- a shorted capacitor of wurtzite GaN (0001) between Co(0001) electrodes, 8 cation planes thick, hcp Co strained to fit the film, abrupt single-domain model: r2SCAN+rVV10 (remark: not checked against measurements; an electrode reconstructed) out-of-plane electric field in the film (negative if it opposes the polarization) 3.2 MV/cm
- a shorted capacitor of polar (Pca21) ZrO2 (001) between IrAl(110) electrodes, 8 cation planes thick, CsCl-type IrAl strained to fit the film, abrupt single-domain model, polarization counted from cubic fluorite: TASK on r2SCAN+rVV10 geometries (remark: not checked against measurements; sensitive to the k-mesh) out-of-plane electric field in the film (negative if it opposes the polarization) 0.8 MV/cm
- short-circuited metal-insulator-metal stack (metal: Pt(111), insulator: wurtzite ZnO(0001)), 8 cation layers thick, fcc Pt strained to match the film, abrupt interfaces, single domain: RPBE on r2SCAN+rVV10 geometries (remark: not checked against measurements; carriers spilled into the film in r2SCAN+rVV10, so barriers and fields reflect a pinned band edge, not the interface) out-of-plane electric field in the film (negative if it opposes the polarization) 3.3 MV/cm
- shorted FeCAP made of (001)-oriented Pca21 Hf0.5Zr0.5O2 and Mo(110) electrodes, 8 cation planes thick, ordered alloy, bcc Mo strained to fit the film, abrupt single-domain model, polarization counted from cubic fluorite, with 1 O added for each outermost cation at its top interface, polarized away from the top interface: TASK on r2SCAN+rVV10 geometries (remark: not checked against measurements) out-of-plane electric field in the film (negative if it opposes the polarization) -3.7 MV/cm
- a shorted capacitor of wurtzite AlN (0001) between B-ended ZrB2(0001) electrodes, 8 cation planes thick, AlB2-type ZrB2 strained to fit the film, abrupt single-domain model: TASK on r2SCAN+rVV10 geometries (remark: not checked against measurements) out-of-plane electric field in the film (negative if it opposes the polarization) 8.8 MV/cm
- metal-ferroelectric-metal stack of (001)-oriented P4mm BaTiO3 and Pt(001) electrodes at zero bias, 9 cation planes thick, ending in BaO, fcc Pt strained to fit the film, abrupt single-domain model: PBEsol on r2SCAN+rVV10 geometries (remark: not checked against measurements; the film is so thin that its interfaces distort its middle) out-of-plane electric field in the film (negative if it opposes the polarization) 1.4 MV/cm
- a shorted capacitor of polar (Pca21) Hf0.5Zr0.5O2 (111) between Ru(0001) electrodes, 6 cation planes thick, ordered alloy, hcp Ru strained to fit the film, abrupt single-domain model, polarization counted from cubic fluorite, with 1/2 O removed for each outermost cation at its top interface, polarized away from the top interface: TASK on r2SCAN+rVV10 geometries (remark: not checked against measurements) out-of-plane electric field in the film (negative if it opposes the polarization) 2.9 MV/cm
- a shorted capacitor of tetragonal (P42/nmc) ZrO2 (100) between Ti-ended TiN(111) electrodes, 8 cation planes thick, clamped to the polar phase's lattice, pseudocubic indices, fourfold axis in the plane along the polar phase's long axis, rock-salt TiN strained to fit the film, abrupt single-domain model: PBEsol on r2SCAN+rVV10 geometries (remark: not checked against measurements; a band edge is near the Fermi level in r2SCAN+rVV10, so carriers may spill into the film) out-of-plane electric field in the film (magnitude) 0.0 MV/cm
- short-circuited metal-insulator-metal stack (metal: Pt(111), insulator: wurtzite Al0.67Sc0.33N(0001)), 8 cation planes thick, ordered alloy with zigzag chains of the rarer cation, fcc Pt strained to fit the film, abrupt single-domain model, with 1/3 N added for each outermost cation at its top interface, polarized toward the top interface: LDA on r2SCAN+rVV10 geometries (remark: not checked against measurements) out-of-plane electric field in the film (negative if it opposes the polarization) 1.9 MV/cm
- a shorted capacitor of tetragonal (P4mm) PbTiO3 (001) between Pt(001) electrodes, 17 cation planes thick, ending in TiO2, at -2% biaxial strain, fcc Pt strained to fit the film, abrupt single-domain model: RPBE on r2SCAN+rVV10 geometries (remark: not checked against measurements) out-of-plane electric field in the film (negative if it opposes the polarization) 0.6 MV/cm
- w-GaN(0001) parallel-plate capacitor (CoAl(110) plates, shorted, V = 0), t_FE = 8 cation layers, CoAl (CsCl type) strained to match the FE, single domain, abrupt metal/FE interfaces: LDA on r2SCAN+rVV10 geometries (remark: not checked against measurements; sensitive to spin) out-of-plane electric field in the film (negative if it opposes the polarization) 4.1 MV/cm
- short-circuited metal-insulator-metal stack (metal: Ir(111), insulator: wurtzite Zn0.67Mg0.33O(0001)), 8 cation monolayers, chemically ordered with zigzag rows of the minor cation, single-domain state, abrupt contacts to fcc Ir strained onto the film: PBEsol on r2SCAN+rVV10 geometries (remark: not checked against measurements; a band edge is near the Fermi level in r2SCAN+rVV10, so carriers may spill into the film) out-of-plane electric field in the film (negative if it opposes the polarization) 4.8 MV/cm
- CoAl(001)/KNbO3(001)/CoAl(001) capacitor (P4mm film, Co-terminated electrodes) under short-circuit boundary conditions, single-domain NbO2-terminated slab, 17 cation layers thick, CsCl-type CoAl constrained to the slab's in-plane lattice, abrupt contacts: r2SCAN+rVV10 (remark: not checked against measurements; sensitive to the k-mesh; carriers spilled into the film in r2SCAN+rVV10, so barriers and fields reflect a pinned band edge, not the interface) out-of-plane electric field in the film (negative if it opposes the polarization) -2.6 MV/cm
- short-circuited ZrN(111)/HfO2(001)/ZrN(111) capacitor with a polar Pca2_1 film and N-terminated electrodes, t_FE = 8 cation layers, B1-ZrN strained to the FE lattice, abrupt monodomain model, P vs. cubic fluorite: TASK on r2SCAN+rVV10 geometries (remark: not checked against measurements; the electrode is strained by up to 6.9%; an electrode reconstructed) out-of-plane electric field in the film (negative if it opposes the polarization) 7.6 MV/cm
- short-circuited metal-ferroelectric-metal capacitor of P4mm PbTiO3(001) with SrO-terminated SrMoO3(001) as the metal, 17 cation layers, TiO2-terminated, cubic perovskite SrMoO3 strained to match the film, abrupt interfaces, single domain: RPBE on r2SCAN+rVV10 geometries (remark: not checked against measurements; sensitive to the k-mesh; carriers spilled into the film in r2SCAN+rVV10, so barriers and fields reflect a pinned band edge, not the interface) out-of-plane electric field in the film (negative if it opposes the polarization) -3.1 MV/cm
- a shorted capacitor of polar (Pca21) Hf0.5Zr0.5O2 (001) between W(110) electrodes, 8 cation planes thick, ordered alloy, bcc W strained to fit the film, abrupt single-domain model, polarization counted from cubic fluorite, with 1/2 H added for each outermost cation at its top interface, polarized away from the top interface: PBEsol on r2SCAN+rVV10 geometries (remark: not checked against measurements) out-of-plane electric field in the film (negative if it opposes the polarization) 0.3 MV/cm
- RhAl(001)/BaTiO3(001)/RhAl(001) capacitor (P4mm film, Rh-terminated electrodes) under short-circuit boundary conditions, single-domain TiO2-terminated slab, 17 cation layers thick, CsCl-type RhAl constrained to the slab's in-plane lattice, abrupt contacts: TASK on r2SCAN+rVV10 geometries (remark: not checked against measurements; the electrode is strained by up to 5.7%; carriers spilled into the film in r2SCAN+rVV10, so barriers and fields reflect a pinned band edge, not the interface) out-of-plane electric field in the film (negative if it opposes the polarization) -1.9 MV/cm
- WZ Al0.75Sc0.25N(0001) between B-terminated TiB2(0001) plates with no voltage across them, 8-cation-layer monodomain film, minority cations ordered in zigzag chains, sharp interfaces, AlB2-structure TiB2 electrodes strained to the film lattice: TASK on r2SCAN+rVV10 geometries (remark: not checked against measurements; the electrode is strained by up to 6.8%) out-of-plane electric field in the film (negative if it opposes the polarization) 8.1 MV/cm
- a shorted capacitor of polar (Pca21) ZrO2 (001) between SrO-ended SrVO3(001) electrodes, 8 cation planes thick, cubic perovskite SrVO3 strained to fit the film, abrupt single-domain model, polarization counted from cubic fluorite: RPBE on r2SCAN+rVV10 geometries (remark: not checked against measurements; the electrode is strained by up to 6.3%; sensitive to spin) out-of-plane electric field in the film (negative if it opposes the polarization) 1.4 MV/cm
- metal-ferroelectric-metal stack of (001)-oriented P4mm KNbO3 and Au(001) electrodes at zero bias, 17 cation planes thick, ending in KO, fcc Au strained to fit the film, abrupt single-domain model: RPBE on r2SCAN+rVV10 geometries (remark: not checked against measurements; a band edge is near the Fermi level in r2SCAN+rVV10, so carriers may spill into the film) out-of-plane electric field in the film (negative if it opposes the polarization) -1.1 MV/cm
- short-circuited metal-ferroelectric-metal capacitor of P4mm BaTiO3(001) with RuO2-terminated SrRuO3(001) as the metal, 13 cation layers, BaO-terminated, cubic perovskite SrRuO3 strained to match the film, abrupt interfaces, single domain: LDA on r2SCAN+rVV10 geometries (remark: not checked against measurements; sensitive to spin; a band edge may be pinned at the Fermi level) out-of-plane electric field in the film (negative if it opposes the polarization) -2.1 MV/cm
- a shorted capacitor of tetragonal (P4mm) KNbO3 (001) between Ag(001) electrodes, 17 cation planes thick, ending in NbO2, fcc Ag strained to fit the film, abrupt single-domain model, polarity named as it started: r2SCAN+rVV10 (remark: not checked against measurements; the film lost most of its polarization as it relaxed; sensitive to the k-mesh; carriers spilled into the film in r2SCAN+rVV10, so barriers and fields reflect a pinned band edge, not the interface; rough, as the potential in the film isn't linear) out-of-plane electric field in the film (negative if it opposes the polarization) 0.1 MV/cm
- NiSi2/AlN/NiSi2 stack in short circuit ((0001)-oriented wurtzite film, Ni-terminated (001) electrodes), 8 cation layers thick, fluorite-structure NiSi2 strained to match the film, single domain with abrupt interfaces: r2SCAN+rVV10 (remark: not checked against measurements; an electrode reconstructed) out-of-plane electric field in the film (negative if it opposes the polarization) -4.2 MV/cm
- short-circuited TiB2(0001)/Hf0.5Zr0.5O2(001)/TiB2(0001) capacitor with a polar Pca2_1 film and B-terminated electrodes, thickness = 8 cation planes, ordered alloy configuration, misfit strain applied to the AlB2-type TiB2 electrodes, abrupt interfaces and a single domain assumed, polarization w.r.t. nonpolar cubic fluorite: TASK on r2SCAN+rVV10 geometries (remark: not checked against measurements) out-of-plane electric field in the film (negative if it opposes the polarization) 4.2 MV/cm